Calculated properties

1. Ba2MnTeO6 (space group Fm-3m), +1.5% (001) biaxial strain, out-of-plane dimension fixed: HSE06 (remark: not the ground state; doubtful: two programs disagree under PBEsol) energy relative to the unstrained cell 5.204 meV/atom
2. ordered Si0.5Ge0.5 (space group P-4m2), uniaxial strain ε = +3% along [100]: r2SCAN energy relative to the unstrained cell 8.820 meV/atom, uniaxial stress, positive in tension 4.443 GPa
3. MgCd3SeTe3 (space group P3m1), uniaxial strain ε = -0.75% along [11-20]: PBEsol energy relative to the unstrained cell 0.216 meV/atom, uniaxial stress, positive in tension -0.284 GPa
4. MnAl5 (space group P-62m), +1.5% (0001) biaxial strain: LDA (remark: doubtful) energy relative to the unstrained cell 5.375 meV/atom